Mg$_{4}$Ge$_{3}$Se$_{5}$Te$_{2}$ (R3m, no. 160), (0001)-plane biaxial strain: -1% by PBEsol -> electron band mass 0.23 mₑ